First-principles data

At the r2SCAN+U level, Zn₂Ni₁₁O₁₃ (Immm) shows a r2SCAN+U BTE phonon MFP at 50% thermal conductivity accumulation at room temperature of 183.1 nm, a r2SCAN+U BTE 4ph share of heat-carrying phonon scattering at room temperature of 6.3 % and an enhancement of lattice thermal conductivity by isotopic purification at room temperature (r2SCAN+U) of 2.6 %. According to r2SCAN+U, Ca₂AgNi₂V₂O₈(AsO₄) (Ibca) has a r2SCAN+U BTE phonon MFP at 50% thermal conductivity accumulation at room temperature of 34.2 nm and a r2SCAN+U BTE 4ph share of heat-carrying phonon scattering at room temperature of 8.0 %. According to r2SCAN+U, copper(II) molybdate-III (P1̄) has a r2SCAN+U BTE phonon MFP at 50% thermal conductivity accumulation at room temperature of 23.1 nm and a r2SCAN+U BTE 4ph share of heat-carrying phonon scattering at room temperature of 15.1 %. At the r2SCAN+U level, Mg₇NiO₈ (P4/mmm) shows a r2SCAN+U BTE phonon MFP at 50% thermal conductivity accumulation at room temperature of 193.5 nm and a r2SCAN+U BTE 4ph share of heat-carrying phonon scattering at room temperature of 5.0 %.